Computed values

[r²SCAN on r²SCAN+rVV10 geometries] gaseous N,N'-di-tert-butylacetamidine (HtBu-amd), C atom (bonded to N and 3 C; C-N 1.46 Å, C-C 1.53 to 1.54 Å), isolated molecular species: Bader charge of C (ground state) = 0.45 e, Bader charge of C (with the core hole, counting its charge) = -0.67 e
[r²SCAN on r²SCAN+rVV10 geometries] clean Cu(111), C atom (bonded to H and 2 C; one of 5 alike) of intact adsorbed PhSH, coverage 1.14 × 10¹⁴ cm⁻²: Bader charge of C (ground state) = -0.04 e, Bader charge of C (with the core hole, counting its charge) = -1.26 e, adsorbate's gain of Bader electrons with the core hole (which overstates the charge transfer) = 0.71, range of the initial-state C 1s shifts over the like atoms (highest less lowest) = 0.24 eV
[DFT-r2SCAN] IrSi (space group Pnma, orthorhombic), C_i center, ground-state configuration, C adjacent to 3 Ir and 2 Si: Bader charge of C = -1.03 e, Bader volume of C = 9.2 Å³
[r²SCAN on r²SCAN+rVV10 geometries] gaseous triethylarsine (AsEt3), C atom (bonded to 3 H and C; one of 3 alike), isolated molecular species: Bader charge of C (ground state) = 0.03 e, Bader charge of C (with the core hole, counting its charge) = -1.11 e
[r²SCAN on r²SCAN+rVV10 geometries] bare a-InGaZnO4, C atom (bonded to 3 H and C; C-C 1.51 Å) of intact adsorbed AlMe2(OiPr), coverage 0.86 × 10¹⁴ cm⁻² (remark: one small patch, and a learned potential made the glass): Bader charge of C (ground state) = 0.02 e, Bader charge of C (with the core hole, counting its charge) = -1.13 e, adsorbate's gain of Bader electrons with the core hole (which overstates the charge transfer) = 0.11
[r²SCAN on r²SCAN+rVV10 geometries] bare Rh(111), C atom (in C2H5Zn; bonded to 2 H, C and Zn) of the adsorbed product of the step ZnEt2 → ZnEt* + Et*, coverage 1.01 per nm² (remark: the product may have lower forms): Bader charge of C (ground state) = -0.24 e, Bader charge of C (with the core hole, counting its charge) = -1.12 e, adsorbate's gain of Bader electrons with the core hole (which overstates the charge transfer) = 0.67
[r²SCAN on r²SCAN+rVV10 geometries] monoclinic ZrO2(-111) hydroxylated to 4.5 bridged OH groups/nm², C atom (in C5H7O2; bonded to 3 H and C; one of 2 alike) of reacted acetylacetone (enol) (split into C5H7O2 (on Zr) and H (on O)), coverage 0.75 × 10¹⁴ cm⁻² (remark: other products may be lower): Bader charge of C (ground state) = -0.03 e, Bader charge of C (with the core hole, counting its charge) = -1.15 e, adsorbate's gain of Bader electrons with the core hole (which overstates the charge transfer) = 0.14, range of the initial-state C 1s shifts over the like atoms (highest less lowest) = 0.11 eV
[r²SCAN on r²SCAN+rVV10 geometries] (111)-oriented CoSi2 with a bare surface ending in the atomic planes Si, Co, Si, C atom (in C2H5; bonded to 3 H and C) of reacted GaEt3 (split into C4H10Ga (on Co and Si) and C2H5 (on Si)), coverage 0.91 × 10¹⁴ cm⁻² (remark: other products may be lower): Bader charge of C (ground state) = 0.02 e, Bader charge of C (with the core hole, counting its charge) = -1.12 e, adsorbate's gain of Bader electrons with the core hole (which overstates the charge transfer) = 0.44
[r²SCAN on r²SCAN+rVV10 geometries] clean (10-10) surface of AlN, C atom (in C2H5S; bonded to 3 H and C) of reacted EtSH (split into C2H5S (on Al) and H (on N)), coverage 1.08 × 10¹⁴ cm⁻² (remark: other products may be lower): Bader charge of C (ground state) = 0.07 e, Bader charge of C (with the core hole, counting its charge) = -1.09 e, adsorbate's gain of Bader electrons with the core hole (which overstates the charge transfer) = 0.14
[r²SCAN on r²SCAN+rVV10 geometries] α-cristobalite SiO2(101) with 4.9 Q³ silanols/nm², C atom (in C6H17HfN2O; bonded to 3 H and N; 3.9 Å above the adsorbate-free surface's top heavy atom) of the adsorbed product of the step O-Hf(NEtMe)3* + H2O → O-Hf(NEtMe)2(OH)* + HNEtMe (earlier: Hf(NEtMe)4 binds at O-H and loses NEtMe as HNEtMe), coverage 0.61 × 10¹⁴ cm⁻² (remark: the product may have lower forms): Bader charge of C (ground state) = 0.38 e, Bader charge of C (with the core hole, counting its charge) = -0.74 e, adsorbate's gain of Bader electrons with the core hole (which overstates the charge transfer) = 0.09
[r²SCAN on r²SCAN+rVV10 geometries] Mo(110)-(2×1) with 0.5 ML of O in threefold hollow sites, C atom (bonded to 3 H and C; one of 3 alike) of intact adsorbed tBuCOOH, coverage 0.89 × 10¹⁴ cm⁻² (remark: the hole is probably overscreened in this small cell; a charge-transfer final state, so the main line may lie higher): Bader charge of C (with the core hole, counting its charge) = -1.12 e, adsorbate's gain of Bader electrons with the core hole (which overstates the charge transfer) = 0.47
[r²SCAN on r²SCAN+rVV10 geometries] bare Si(100), with buckled dimers (p(2×2)), C atom (in CH3S; bonded to 3 H and S) of reacted MeSH (split into CH3S (on Si) and H (on Si)), coverage 0.85 per nm² (remark: other products may be lower): Bader charge of C (ground state) = -0.10 e, Bader charge of C (with the core hole, counting its charge) = -1.12 e, adsorbate's gain of Bader electrons with the core hole (which overstates the charge transfer) = 0.25
[r²SCAN on r²SCAN+rVV10 geometries] (2×2)-O/Ru(0001) (0.25 ML, hcp hollow), C atom (in C3H7ClSi; bonded to 2 H, C and Si) of reacted Si(nPr)Cl3 (split into C3H7ClSi (on O and Ru) and 2 × Cl (on Ru)), coverage 0.99 × 10¹⁴ cm⁻² (remark: other products may be lower): Bader charge of C (ground state) = -0.69 e, Bader charge of C (with the core hole, counting its charge) = -1.36 e, adsorbate's gain of Bader electrons with the core hole (which overstates the charge transfer) = 0.72
[r²SCAN on r²SCAN+rVV10 geometries] O-terminated TiN(111) (1 ML of O on the sites of the next N layer, with H on one third of the O atoms), C atom (bonded to 3 H and O; one of 4 alike) of intact adsorbed Hf(OMe)4, coverage 1.08 × 10¹⁴ cm⁻² (remark: an idealized termination; the hole is probably overscreened in this small cell): Bader charge of C (with the core hole, counting its charge) = -0.67 e, adsorbate's gain of Bader electrons with the core hole (which overstates the charge transfer) = 0.57
[r²SCAN on r²SCAN+rVV10 geometries] β-Si3N4 (0001) with surface densities of 6.0 nm⁻² for NH2 and 6.0 nm⁻² for NH, C atom (bonded to 2 H, C and Al; one of 3 alike) of intact adsorbed AlEt3, coverage 0.67 × 10¹⁴ cm⁻²: Bader charge of C (ground state) = -0.60 e, Bader charge of C (with the core hole, counting its charge) = -1.27 e, adsorbate's gain of Bader electrons with the core hole (which overstates the charge transfer) = 0.07, range of the initial-state C 1s shifts over the like atoms (highest less lowest) = 0.12 eV
[r²SCAN on r²SCAN+rVV10 geometries] amorphous Al2O3 with 7.2 F atoms/nm², C atom (bonded to 3 H and C; C-C 1.53 Å) of intact adsorbed AlEt3, coverage 0.90 × 10¹⁴ cm⁻² (remark: one small patch, and a learned potential made the glass; the surface is metastable, as it has a lower form; partly dissociated, with a bond stretched by over 18%; a bond of the surface opens): Bader charge of C (ground state) = 0.00 e, Bader charge of C (with the core hole, counting its charge) = -1.10 e, adsorbate's gain of Bader electrons with the core hole (which overstates the charge transfer) = 0.08
[r²SCAN on r²SCAN+rVV10 geometries] HfO2(-111) (monoclinic, hydroxylated, 2.3 terminal OH nm⁻² + 2.3 bridging OH nm⁻²), C atom (in C2H3O2; bonded to 3 H and C) of reacted acetic acid (split into C2H3O2 (on Hf) and H (on O)), coverage 0.76 × 10¹⁴ cm⁻² (remark: other products may be lower): Bader charge of C (ground state) = 0.03 e, Bader charge of C (with the core hole, counting its charge) = -1.11 e, adsorbate's gain of Bader electrons with the core hole (which overstates the charge transfer) = 0.14
[r²SCAN on r²SCAN+rVV10 geometries] clean Ir(111), C atom (bonded to 3 H and Al, and to Ir of the surface) of intact adsorbed AlMe2Cl, coverage 0.98 × 10¹⁴ cm⁻² (remark: partly dissociated, with a bond stretched by over 18%): Bader charge of C (ground state) = -0.38 e, Bader charge of C (with the core hole, counting its charge) = -1.22 e, adsorbate's gain of Bader electrons with the core hole (which overstates the charge transfer) = 0.68
[r²SCAN on r²SCAN+rVV10 geometries] anatase TiO2(001) hydroxylated to 4.7 terminal OH groups/nm², C atom (in C2H5Zn; bonded to 3 H and C) of the adsorbed product of the step O-H* + ZnEt2 → O-ZnEt* + C2H6, coverage 0.78 × 10¹⁴ cm⁻² (remark: the real surface's full reconstruction is left out; the product may have lower forms): Bader charge of C (ground state) = -0.02 e, Bader charge of C (with the core hole, counting its charge) = -1.07 e, adsorbate's gain of Bader electrons with the core hole (which overstates the charge transfer) = 0.10
[r²SCAN on r²SCAN+rVV10 geometries] clean (110) surface of NiAl, C atom (in a molecule with no bond to the surface; bonded to 2 H and 2 C; one of 2 alike) of intact adsorbed Ru(EtCp)2, coverage 1.08 × 10¹⁴ cm⁻² (remark: the hole is probably overscreened in this small cell): Bader charge of C (with the core hole, counting its charge) = -1.08 e, adsorbate's gain of Bader electrons with the core hole (which overstates the charge transfer) = 0.29
[DFT-r2SCAN] 4H-SiC (space group P63mc), C on Si's site next to O on C's site, 4H polytype, charge +2, on the Si site with 4 C at 1.88 to 1.89 Å and the C site with 4 Si at 1.88 to 1.90 Å, atom: C with 3 C at 1.52 to 1.53 Å, part of the defect: Bader charge of C (ground state) = 0.01 e
[r²SCAN on r²SCAN+rVV10 geometries] La2O3(0001) (hexagonal, hydroxylated, 10.0 OH/nm²), C atom (in C3H9Si; bonded to 3 H and Si; one of 3 alike) of the adsorbed product of the step O-H* + SiMe3(NMe2) → O-SiMe3* + HNMe2, coverage 0.83 × 10¹⁴ cm⁻² (remark: one of several forms of this termination; the surface is metastable, as it has a lower form; the product may have lower forms): Bader charge of C (ground state) = -0.72 e, range of the initial-state C 1s shifts over the like atoms (highest less lowest) = 0.24 eV
[r²SCAN on r²SCAN+rVV10 geometries] gaseous trimethyl(pyrrolidino)silane (SiMe3(NC4H8)), C atom (bonded to 2 H, N and C; one of 2 alike), isolated molecule: Bader charge of C (ground state) = 0.39 e, Bader charge of C (with the core hole, counting its charge) = -0.74 e
[r²SCAN on r²SCAN+rVV10 geometries] gaseous acetonitrile (MeCN), C atom (bonded to N and C), isolated molecular species: Bader charge of C (ground state) = 0.89 e, Bader charge of C (with the core hole, counting its charge) = -0.32 e